Computed values

Within PBEsol on HSE06 geometries, the magnesium-vacancy pair (Mg$_\text{B}$–v$_\text{N}$) in hexagonal BN (at the measured lattice, charge -1, spin 1/2, about Cs symmetry, nucleus: B with 3 N at 1.43 Å, 2.42 Å from the atom with the most spin) is found to have an a$_{iso}$(¹¹B) of 2.92 MHz, a ¹¹B anisotropic hyperfine constant b (A∥ = a + 2b) of 3.28 MHz, a ¹¹B nuclear quadrupole coupling eQV_zz/h of 3.34 MHz and a Voronoi spin population of the atom of 0.045 electrons.